LDA predicts that Ge3 Si2 (R3m) (-2.4% biaxial strain in (0001), no Poisson relaxation) (remark: doubtful: the gap is so narrow that the bands may be inverted) has a hole mass (harmonic mean over directions) of 0.106 m_e.
LDA predicts that Al2 As2 Ga1 Sb1 (P3m1) has a volume of 24.4 Å³ per atom.
PBE+D3(BJ) gives Se10 Sn3 Zr2 (C2/m) (biaxial ε_∥ = +1%, (100) plane) an energy relative to the unstrained cell of 1.251 meV/atom and a mean in-plane stress, positive in tension of 0.828 GPa.
PBE predicts that B4 Co4 Nd1 (P4₂/n) has a formation energy of -0.47 eV per atom.
PBEsol gives As2 Cl2 Nb1 V1 (P2/m) (biaxial ε_∥ = +3%, (010) plane) (remark: doubtful: the average over energy may be far from the value at the Fermi level itself, and can even change the other way) a density of states within about 0.4 eV of the Fermi level of 0.448 states/eV per atom.
r²SCAN predicts that N4 Nb1 Ta2 Ti1 (P2/m) has a volume of 10.4 Å³ per atom.
MACE-MPA-0 (machine-learned potential) predicts that Si1 Ta1 Zr1 (Ima2) has a volume of 17.7 Å³ per atom.
PET-OMat-S (machine-learned potential) predicts that C1 Si1 Sn1 Zr1 (Pmm2) has a formation energy of 0.33 eV per atom.